{"formula": "NiO6Sr3Zn", "sg": "R-3c, No. 167", "xc": "r2SCAN+U", "lattice vibrational free energy at 50 K [meV/atom]": 57, "lattice vibrational free energy at 100 K [meV/atom]": 55, "lattice vibrational free energy at 200 K [meV/atom]": 45, "lattice vibrational free energy at 298 K [meV/atom]": 26, "lattice vibrational free energy at 600 K [meV/atom]": -68, "lattice vibrational free energy at 1000 K [meV/atom]": -251}
{"formula": "MgNi2Pr2", "sg": "P4/mbm, No. 127", "xc": "r2SCAN meta-GGA", "lattice vibrational free energy at 50 K [meV/atom]": 21, "lattice vibrational free energy at 100 K [meV/atom]": 15, "lattice vibrational free energy at 200 K [meV/atom]": -12, "lattice vibrational free energy at 298 K [meV/atom]": -50, "lattice vibrational free energy at 600 K [meV/atom]": -210, "lattice vibrational free energy at 1000 K [meV/atom]": -483}
{"formula": "LaZnAsO", "sg": "R-3m", "xc": "r2SCAN meta-GGA", "lattice vibrational free energy at 50 K [meV/atom]": 35, "lattice vibrational free energy at 100 K [meV/atom]": 32, "lattice vibrational free energy at 200 K [meV/atom]": 14, "lattice vibrational free energy at 298 K [meV/atom]": -14, "lattice vibrational free energy at 600 K [meV/atom]": -142, "lattice vibrational free energy at 1000 K [meV/atom]": -371}
{"formula": "As2Mn3O8", "sg": "P21/c, No. 14", "xc": "r2SCAN+U", "lattice vibrational free energy at 50 K [meV/atom]": 68, "lattice vibrational free energy at 100 K [meV/atom]": 66, "lattice vibrational free energy at 200 K [meV/atom]": 56, "lattice vibrational free energy at 298 K [meV/atom]": 38, "lattice vibrational free energy at 600 K [meV/atom]": -53, "lattice vibrational free energy at 1000 K [meV/atom]": -228}